Computed values

compound & symmetry & theory & min. optical phonon freq. at Γ (imag. as negative) [cm⁻¹] \\
\hline
Zr2Sn & #140 & MACE-MPA-0 (machine-learned potential) & 37.24 \\